Q: What does PBEsol give for the (10-10) face of HfN2Zn (space group R-3m, no. 166) (9.5 Å thick)?
A: The surface energy per unit area is 2.13 J m⁻².

Task: estimate the r2SCAN result for the (1 0 0) face of MgNiP (space group P4/nmm, no. 129) (11.3 Å thick).
Answer: surface energy per unit area 1.17 J m⁻²

Task: estimate the LDA result for the (11-20) face of F6RuTl (space group R-3m, no. 166) (11.5 Å thick) (remark: doubtful: it includes the strain energy of another functional's geometry).
Answer: surface energy per unit area 0.22 J m⁻²

Task: estimate the r2SCAN result for the (001) surface of TaNb3O8 (space group Immm) (3.5 Å film).
Answer: surface energy per unit area 1.37 J m⁻²

Q: What does PBEsol give for the (010) surface of TeSO4 (space group Ima2) (12.3 Å film)?
A: The surface energy per unit area is 0.45 J m⁻².

Q: What does r2SCAN give for the (10-10) face of BRh (space group P6_3/mmc, no. 194) (11.6 Å thick)?
A: The surface energy per unit area is 2.54 J m⁻².

Task: estimate the LDA result for the (1 1 0) face of AgBaBiSr (space group F-43m, no. 216) (11.5 Å thick) (remark: doubtful: it includes the strain energy of another functional's geometry).
Answer: surface energy per unit area 0.57 J m⁻²

Task: estimate the r2SCAN result for the (1 0 0) face of CrN2Nb2Ta (space group P4/nmm, no. 129) (7.6 Å thick) (remark: doubtful).
Answer: surface energy per unit area 2.62 J m⁻²

Task: estimate the PBEsol result for the (1 1 0) face of ordered Ta0.5Nb0.5W0.5Mo0.5 (space group P4mm, no. 99) (4.5 Å thick).
Answer: surface energy per unit area 3.03 J m⁻²

Task: estimate the r2SCAN result for the (100) surface of Ag9Cu (space group C2/m) (9.9 Å film).
Answer: surface energy per unit area 1.01 J m⁻²

Q: What does WC give for the (0 0 1) face of AlGa2Sr (space group Pnma, no. 62) (5.7 Å thick) (remark: doubtful: it includes the strain energy of another functional's geometry)?
A: The surface energy per unit area is 0.91 J m⁻².

Q: What does PBEsol give for the (11-20) face of InMg2N (space group R-3m, no. 166) (4.8 Å thick)?
A: The surface energy per unit area is 1.29 J m⁻².